DFT results

1. Hf3ZrBi2P2 (P3m1): DFT-HSE06 DOS within ~0.2 eV of EF 0.214 states/eV per atom
2. Pt2Te (11-20) surface (P63/mmc, hexagonal), 7.8-Å-thick slab: DFT-r2SCAN DOS within ~0.2 eV of EF 0.502 states/eV per atom
3. Fe3Ta2La (P4/mmm, tetragonal): BEEF-vdW DOS within ~0.2 eV of EF 0.813 states/eV per atom
4. Al3Co2 (10-11) surface (R-3m, rhombohedral), 9.4-Å-thick slab: DFT-r2SCAN DOS within ~0.2 eV of EF 0.428 states/eV per atom, spin polarisation near the Fermi level -9.87 %, largest single-site spin moment (m_max) 1.841 Bohr magnetons
5. NdAgSn (P63mc), (11-20) surface, 4.7 Å film: DFT-PBEsol DOS within ~0.2 eV of EF 1.794 states/eV per atom, spin polarisation near the Fermi level 53.34 %, largest single-site spin moment (m_max) 3.180 Bohr magnetons
6. Ga3Zn6Sr2, (10-10)-oriented slab, film thickness ~13 Å, plane indexed on the ordered lattice, In replacing the outermost Ga atoms: DFT (LDA) DOS within ~0.2 eV of EF 0.393 states/eV per atom
7. Cu8Au2Si, (100)-oriented slab, film thickness ~13 Å, plane indexed on the ordered lattice, Ag replacing the outermost Au atoms: DFT-PBEsol (remark: doubtful) DOS within ~0.2 eV of EF 0.279 states/eV per atom
8. Ni3Co2As2, (010)-oriented slab, film thickness ~11 Å, plane indexed on the ordered lattice, Ru replacing the outermost Co atoms: DFT-r2SCAN (remark: doubtful: a missing or small moment may come from starting with too little spin, or none) DOS within ~0.2 eV of EF 0.983 states/eV per atom
9. IrFe5 (P4/mmm, tetragonal): DFT-PBEsol DOS within ~0.2 eV of EF 1.063 states/eV per atom, spin polarisation near the Fermi level 12.38 %, G_VRH 103.8 GPa, Hill Young's modulus EH 266.6 GPa, elastic modulus C11 284.4 GPa, elastic modulus C12 131.5 GPa
10. NiS2, (100)-oriented slab, ≈9 Å thick, S → Te substitution at the outermost S sites: BLYP DOS within ~0.2 eV of EF 0.667 states/eV per atom
11. AuPd4Nb5 (110) surface (P4/mmm, tetragonal), 3.9-Å-thick slab: DFT-HSE06 DOS within ~0.2 eV of EF 0.795 states/eV per atom
12. Pd2PtHf, (100)-oriented slab, thickness ≈ 10 Å, indexed as {110} in the underlying tetragonal cell: DFT (LDA) DOS within ~0.2 eV of EF 0.381 states/eV per atom
13. GaZn2Y3 (110) surface (P4/mmm, tetragonal), 9.9-Å-thick slab: WC DOS within ~0.2 eV of EF 1.043 states/eV per atom
14. Cu5Pt6As (001) surface (Immm, orthorhombic), 17.6-Å-thick slab: DFT-PBEsol DOS within ~0.2 eV of EF 0.476 states/eV per atom
15. RhAg2Br6 (P-31m, trigonal), freestanding sheet, 2 ML: r2SCAN+D3(BJ) DOS within ~0.2 eV of EF 1.019 states/eV per atom
16. AlSc2Si2 (100) surface (P4/mbm, tetragonal), 16.4-Å-thick slab: DFT-r2SCAN DOS within ~0.2 eV of EF 0.431 states/eV per atom
17. Al4Ru5Cr (110) surface (P4/mmm, tetragonal), 8.4-Å-thick slab: DFT-r2SCAN DOS within ~0.2 eV of EF 0.801 states/eV per atom, spin polarisation near the Fermi level 18.66 %, largest single-site spin moment (m_max) 2.764 Bohr magnetons
18. ScTiIrNi (F-43m), (110) surface, 8.8 Å film: DFT (LDA) DOS within ~0.2 eV of EF 0.835 states/eV per atom
19. Ti3Zr3SiAs2 (10-10) surface (P-62m, hexagonal), 17.9-Å-thick slab: DFT-HSE06 DOS within ~0.2 eV of EF 0.486 states/eV per atom
20. Sb2CrS6 (C2/m, monoclinic), freestanding sheet, 2 ML: DFT-HSE06 DOS within ~0.2 eV of EF 0.279 states/eV per atom, spin polarisation near the Fermi level -33.46 %, largest single-site spin moment (m_max) 2.892 Bohr magnetons
21. Pd2ThGe2 (100) surface (I4/mmm, tetragonal), 4.3-Å-thick slab: DFT-r2SCAN DOS within ~0.2 eV of EF 0.597 states/eV per atom
22. TaW5 (C2/m): HSE12s DOS within ~0.2 eV of EF 0.273 states/eV per atom
23. LaSrO4 (Cm, monoclinic): HISS DOS within ~0.2 eV of EF 0.736 states/eV per atom
24. HgPd (P213, cubic): r2SCAN+SOC DOS within ~0.2 eV of EF 0.385 states/eV per atom